DFT results

- Be2InGa3Sn2As8 (P-4, No. 81): DFT-r2SCAN theoretical bandgap 0.98 eV
- NaNiO2 (Pmmn): r2SCAN+U ρ 4.76 g/cm^3, formation energy with respect to competing phases 11 meV atom⁻¹; vs lab value: NaNiO2 (monoclinic low-temperature form, C2/m): density = 4.72 g/cm³
- Co5Pt4 (I4/mmm, No. 139): DFT-r2SCAN shear modulus of elasticity 89 GPa, Young's modulus (Y) 236 GPa
- monoclinic AlNbO4 (C2/m, No. 12): DD-r2SCANH with spin-orbit coupling theoretical bandgap 6.28 eV
- Sc3Zn2Al6Ge (Pmmm, No. 47): DFT-r2SCAN line resistivity at 8 nm linewidth and 300 K (square cross-section, r2SCAN) 28.4 micro-ohm cm
- Cu2SiO3 (Cmc21, No. 36): DFT-r2SCAN maximum directional lattice thermal conductivity at 300 K from the Boltzmann transport equation with r2SCAN 4.68 W/mK
- Ba4PbBi2SbO12 (R-3): DFT-r2SCAN ρ 7.72 g/cm^3, atomization energy per atom 4.69 eV per atom, D(E_F) 0.145 per eV per atom
- Fe4Te5 (P2/c, No. 13): DFT-r2SCAN magnetic moment per atom 0.00 μB/atom